1. Al6RhRuW4 (#164): MVS mean density of states in a window of roughly ±0.4 eV centred on E_F 0.410 states/eV per atom
2. Au4PdY (#63): SevenNet-0 (machine-learned potential) (remark: doubtful: it relaxed to a cell whose proportions differ from the given one's by over 8%) ΔE relative to R3m -7.82 meV atom⁻¹
3. ZnNi3 (#139): CHGNet 0.3.0 (machine-learned potential) C44 63.49 GPa, ν_VRH 0.386, longitudinal wave speed c_L in a polycrystal 4.735 km/s, transverse acoustic velocity v_T in polycrystalline form 2.037 km/s, Debye temperature derived from elastic moduli 305.2 K
4. LuGaCl6 (C2): DD-r2SCANH calculated E_g^dir 6.715 eV, median energy of optical transitions 12.28 eV
5. Co7W (#225), biaxial ε_∥ = +1%, (001) plane: DFT-PBEsol strain energy 1.616 meV atom⁻¹, average of the two in-plane principal stresses (tension taken as positive) 2.577 GPa
6. NbScO4 (#65): DFT-PBEsol directionally averaged hole effective mass (harmonic mean) 2.071 m0, Hill shear modulus 92.24 GPa, Hill-averaged Young's modulus 239.7 GPa, ν_VRH 0.299, longitudinal wave speed c_L in a polycrystal 8.236 km/s
7. ordered Ga0.6Al0.4P0.8Sb0.2 (#160): SevenNet-0 (machine-learned potential) lowest zone-center optical phonon frequency (negative if imaginary) 35.14 cm-1
8. Sn3GaMg4Ba2 (#115): MS2 ΔE_f -0.5 eV/atom